We ran r2SCAN on Ir on Hf's site in monoclinic HfO2 [P21/c] (net spin 0 μB at charge +1 and 1 μB at charge 0) (remark: the spin is unsure; a lower electronic state was found; such barriers missed their lab check, and real ones can be far lower) and found that its electron capture barrier from Marcus theory (initial charge state +1) is 1.05 eV.

We ran DD-r²SCAN on the point defect Ge_{N} in gallium(III) nitride (net spin 0 μB at charge +5 and 1 μB at charge +4, in a metastable form at charge +4) (remark: it has rearranged away from the named sites; the same atoms are lower as another defect; one charge is never the lowest (negative U); an unsure charge correction; the carrier changes its orbital on the way; such barriers missed their lab check, and real ones can be far lower) and found that its electron capture barrier from Marcus theory (initial charge state +5) is 0.29 eV, its classical activation energy for hole capture at charge +4, from the CC diagram is 0.02 eV and its Marcus activation energy for hole capture by the defect in charge state +4 is 0.02 eV.

When the Pt_{Si}-Sn_{Si} complex in silicon (net spin 1 μB at charge +1 and 0 μB at charge 0) is calculated with DD-r²SCAN (remark: the spin is unsure; other motions may carry the capture; such barriers missed their lab check, and real ones can be far lower), the electron capture barrier from Marcus theory (initial charge state +1) is 0.67 eV.

We ran HISS on the Mg_{Si}-V_{C} complex in 4H-silicon carbide (on the hexagonal site of Si and the quasi-cubic site of C, net spin 1 μB at charge +1 and 0 μB at charge 0) (remark: such barriers missed their lab check, and real ones can be far lower) and found that its Marcus activation energy for hole capture by the defect in charge state 0 is 0.01 eV.

We ran r2SCAN on the point defect Ptᵢ in β-silicon nitride [#176] (net spin 1 μB at charge +1 and 0 μB at charge 0) (remark: the carrier changes its orbital on the way; one vibration describes it poorly; such barriers missed their lab check, and real ones can be far lower) and found that its Marcus activation energy for hole capture by the defect in charge state 0 is 0.00 eV.

We ran HSE06 on the Sn_{Si}-V_{O} complex in low quartz (silicon dioxide) (net spin 1 μB at charge +1 and 0 μB at charge 0) (remark: one charge is never the lowest (negative U); one vibration describes it poorly; such barriers missed their lab check, and real ones can be far lower) and found that its electron capture barrier from Marcus theory (initial charge state +1) is 1.63 eV, its classical activation energy for hole capture at charge 0, from the CC diagram is 0.01 eV and its Marcus activation energy for hole capture by the defect in charge state 0 is 0.02 eV.

When the point defect Ga_{C} in diamond (carbon) (net spin 1 μB at charge 0 and 0 μB at charge -1) is calculated with HSE06 (remark: the carrier changes its orbital on the way; such barriers missed their lab check, and real ones can be far lower), the Marcus activation energy for hole capture by the defect in charge state -1 is 0.64 eV.

When the point defect Sb_{Al} in α-aluminum oxide [#167] (net spin 0 μB at charge +2 and 1 μB at charge +1) is calculated with DD-r²SCAN (remark: one charge is never the lowest (negative U); such barriers missed their lab check, and real ones can be far lower), the electron capture barrier from Marcus theory (initial charge state +2) is 0.71 eV, the classical activation energy for hole capture at charge +1, from the CC diagram is 2.21 eV and the Marcus activation energy for hole capture by the defect in charge state +1 is 1.43 eV.

When the point defect Cᵢ in monoclinic gallium(III) oxide (net spin 1 μB at charge +3 and 0 μB at charge +2, in a metastable form at charge +3) is calculated with HSE06 (remark: one charge is never the lowest (negative U); other motions may carry the capture; the carrier changes its orbital on the way; one vibration describes it poorly; such barriers missed their lab check, and real ones can be far lower), the electron capture barrier from Marcus theory (initial charge state +3) is 0.22 eV.